Relaxed structures from a DFT study of the aqueous equilibrium [Mn(C2H4NO2)(H2O)4]⁺ + C2H4NO2⁻ ⇌ [Mn(C2H4NO2)2(H2O)2] + 2 H2O; ligand, in any protonation state: glycinate

They can include metastable forms and fragments. Learned potentials proposed many of the starting structures.

A dissolved species (4 C, 10 H, 1 Mn, 2 N and 5 O atoms, sextet), relaxed in B3LYP-D4 in a continuum of water:
22
pbc="F F F"
Mn -0.378 0.182 0.509
N -0.788 -0.622 -1.523
C -1.477 0.413 -2.314
C -2.237 1.416 -1.437
O -1.928 1.461 -0.195
O -3.083 2.152 -1.98
H -1.393 -1.44 -1.41
H 0.044 -0.954 -2.014
H -2.17 -0.013 -3.054
H -0.724 0.996 -2.868
N 1.314 -1.138 1.153
C 2.571 -0.416 0.898
C 2.39 1.106 0.922
O 1.197 1.557 0.787
O 3.401 1.823 1.032
H 1.206 -1.313 2.156
H 1.335 -2.058 0.708
H 3.371 -0.692 1.602
H 2.926 -0.667 -0.115
O -1.593 -0.341 2.255
H -1.427 -1.181 2.713
H -2.558 -0.269 2.175

A dissolved species (4 C, 14 H, 1 Mn, 2 N and 7 O atoms, sextet), relaxed in B3LYP-D4 in a continuum of water:
28
pbc="F F F"
Mn 0.051 0.838 0.388
N -1.74 1.656 -0.718
C -1.807 1.005 -2.035
C -0.429 0.571 -2.552
O 0.523 0.503 -1.704
O -0.323 0.276 -3.76
H -1.61 2.664 -0.829
H -2.623 1.538 -0.219
H -2.403 0.083 -1.945
H -2.291 1.633 -2.798
N 1.542 -2.511 1.06
C 0.636 -2.898 -0.026
C -0.695 -2.139 -0.037
O -0.813 -1.101 0.697
O -1.595 -2.579 -0.784
H 1.134 -2.758 1.965
H 2.408 -3.048 0.985
H 0.402 -3.976 -0.025
H 1.126 -2.681 -0.989
O 2.034 0.091 0.982
O 0.922 2.952 0.453
O -0.676 1.348 2.462
H 1.899 -0.932 1.058
H 2.358 0.386 1.846
H 1.757 3.033 0.941
H 1.111 3.318 -0.427
H -0.264 2.107 2.904
H -0.634 0.623 3.107

A dissolved species (4 C, 12 H, 1 Mn, 2 N and 6 O atoms, sextet), relaxed in B3LYP-D4 in a continuum of water:
25
pbc="F F F"
Mn 0.309 0.456 0.392
N 0.79 0.6 -1.812
C -0.471 0.525 -2.564
C -1.668 1.062 -1.768
O -1.537 1.16 -0.502
O -2.712 1.338 -2.395
H 1.238 1.506 -1.966
H 1.449 -0.102 -2.154
H -0.694 -0.533 -2.777
H -0.424 1.048 -3.532
N -0.245 -1.747 0.412
C -1.143 -1.99 1.549
C -0.922 -0.998 2.698
O -0.307 0.088 2.426
O -1.383 -1.287 3.821
H 0.62 -2.281 0.522
H -0.671 -2.073 -0.457
H -2.184 -1.847 1.217
H -1.067 -3.015 1.944
O 2.503 0.097 0.888
O 0.794 2.613 0.924
H 3.039 -0.322 0.195
H 2.655 -0.439 1.684
H 0.305 3.273 0.407
H 1.727 2.869 0.848

A dissolved species (4 C, 12 H, 1 Mn, 2 N and 6 O atoms, sextet), relaxed in B3LYP-D4 in a continuum of water:
25
pbc="F F F"
Mn -0.429 0.155 0.142
N 0.464 2.185 0.554
C 1.886 2.017 0.892
C 2.185 0.651 1.524
O 3.272 0.507 2.122
O 1.316 -0.271 1.368
H -0.042 2.587 1.346
H 0.357 2.849 -0.215
H 2.263 2.808 1.558
H 2.478 2.063 -0.036
N -0.796 -1.997 -0.432
C 0.146 -2.37 -1.498
C 0.582 -1.17 -2.349
O 1.123 -1.398 -3.451
O 0.396 -0.006 -1.86
H -1.758 -2.061 -0.774
H -0.729 -2.653 0.348
H -0.249 -3.154 -2.163
H 1.064 -2.768 -1.036
O -2.324 1.027 -0.757
O -1.719 0.076 2.009
H -2.58 -0.369 1.945
H -2.458 0.807 -1.692
H -3.165 0.812 -0.321
H -1.283 -0.327 2.777

A dissolved species (4 C, 12 H, 1 Mn, 2 N and 6 O atoms, sextet), relaxed in B3LYP-D4 in a continuum of water:
25
pbc="F F F"
Mn -0.416 0.153 0.128
N 0.465 2.184 0.559
C 1.889 2.023 0.887
C 2.202 0.652 1.502
O 3.293 0.509 2.092
O 1.339 -0.274 1.34
H -0.04 2.572 1.359
H 0.348 2.857 -0.201
H 2.265 2.81 1.56
H 2.477 2.083 -0.043
N -0.805 -1.997 -0.44
C 0.127 -2.382 -1.511
C 0.57 -1.187 -2.365
O 1.103 -1.421 -3.47
O 0.399 -0.02 -1.877
H -1.77 -2.053 -0.775
H -0.739 -2.651 0.342
H -0.281 -3.161 -2.173
H 1.043 -2.789 -1.054
O -2.3 1.045 -0.775
O -1.702 0.06 2.002
H -2.53 -0.442 1.942
H -2.608 0.627 -1.595
H -3.085 1.105 -0.208
H -1.242 -0.303 2.776

A dissolved species with 12 outer waters (4 C, 36 H, 1 Mn, 2 N and 18 O atoms, sextet), relaxed in B3LYP-D4 in a continuum of water:
61
pbc="F F F"
Mn -0.098 0.312 0.027
N 0.513 2.414 0.56
C 1.912 2.429 1.003
C 2.329 1.107 1.649
O 3.325 1.096 2.405
O 1.644 0.073 1.346
H -0.091 2.748 1.317
H 0.39 3.042 -0.237
H 2.132 3.25 1.704
H 2.568 2.564 0.128
N 0.091 -1.802 -0.734
C 1.125 -1.887 -1.771
C 1.285 -0.564 -2.52
O 1.733 -0.577 -3.696
O 0.972 0.496 -1.899
H -0.821 -2.04 -1.13
H 0.261 -2.486 0.009
H 0.942 -2.694 -2.496
H 2.099 -2.089 -1.296
O -1.984 0.909 -1.084
O -1.545 -0.09 1.682
H -1.958 -0.997 1.629
H -1.874 1.387 -1.948
H -2.52 1.485 -0.498
H -1.192 0.009 2.601
O 3.911 -1.123 3.914
H 3.728 -0.317 3.364
H 4.152 -0.781 4.788
O 2.226 -2.849 -5.137
H 2.022 -2.052 -4.588
H 1.383 -3.081 -5.554
O 0.93 3.185 -2.521
H 0.009 3.198 -2.838
H 1.076 2.225 -2.357
O -0.45 0.27 4.156
H 0.207 -0.46 4.025
H -1.004 -0.002 4.903
O 0.053 1.003 -5.223
H -0.357 0.381 -5.844
H 0.706 0.464 -4.716
O -2.974 -1.687 -1.289
H -2.739 -0.73 -1.261
H -3.869 -1.728 -1.656
O -2.555 -2.54 1.34
H -2.706 -2.388 0.38
H -1.699 -3.02 1.421
O -1.625 2.203 -3.434
H -2.424 2.502 -3.893
H -1.084 1.725 -4.115
O 1.248 -1.691 3.305
H 2.136 -1.721 3.724
H 1.412 -1.093 2.527
O -3.064 2.092 1.235
H -2.665 1.22 1.483
H -4.002 2.029 1.468
O -0.013 -3.596 1.769
H 0.131 -4.503 2.076
H 0.476 -3.017 2.404
O -1.109 2.951 3.219
H -0.835 2.072 3.546
H -1.865 2.766 2.628

A dissolved species with 12 outer waters (4 C, 38 H, 1 Mn, 2 N and 19 O atoms, sextet), relaxed in B3LYP-D4 in a continuum of water:
64
pbc="F F F"
Mn -0.614 0.811 -0.256
N -2.448 0.875 -1.587
C -2.233 0.088 -2.808
C -0.752 -0.131 -3.127
O 0.08 -0.005 -2.17
O -0.438 -0.453 -4.296
H -2.647 1.848 -1.821
H -3.259 0.518 -1.073
H -2.663 -0.917 -2.673
H -2.719 0.532 -3.69
N 1.09 -2.476 0.221
C -0.082 -2.92 -0.536
C -1.383 -2.225 -0.138
O -1.313 -1.134 0.521
O -2.465 -2.741 -0.5
H 1.104 -2.919 1.141
H 1.941 -2.771 -0.267
H -0.249 -4.009 -0.478
H 0.073 -2.682 -1.6
O 1.285 0.141 0.711
O 0.133 2.786 -0.927
O -1.576 1.95 1.361
H 1.235 -0.871 0.514
H 1.244 0.206 1.694
H 0.842 3.178 -0.359
H 0.444 2.862 -1.863
H -0.931 2.327 2.005
H -2.261 1.464 1.878
O -3.45 0.377 2.598
H -4.017 0.698 3.315
H -2.793 -0.23 3.017
O 0.842 3.085 -3.547
H 1.269 2.331 -4.029
H 1.426 3.844 -3.696
O -1.277 -1.157 3.222
H -1.32 -2.081 3.565
H -1.228 -1.239 2.238
O 0.492 2.846 2.928
H 0.373 3.413 3.704
H 0.737 1.952 3.275
O 3.461 -2.813 -1.762
H 3.254 -1.875 -1.997
H 4.356 -2.783 -1.392
O -4.462 -0.86 0.189
H -4.145 -0.456 1.022
H -3.777 -1.533 -0.034
O 2.773 -0.23 -2.417
H 3.118 0.375 -1.725
H 1.786 -0.192 -2.311
O 1.001 0.251 3.46
H 0.184 -0.315 3.506
H 1.657 -0.154 4.047
O 3.453 1.396 -0.187
H 4.252 1.091 0.27
H 2.701 0.875 0.21
O 1.925 0.899 -4.83
H 1.105 0.354 -4.758
H 2.464 0.561 -4.082
O 2.082 3.672 0.774
H 1.623 3.379 1.593
H 2.695 2.942 0.538
O -1.393 -3.767 4.113
H -2.047 -3.912 4.815
H -0.556 -4.076 4.492
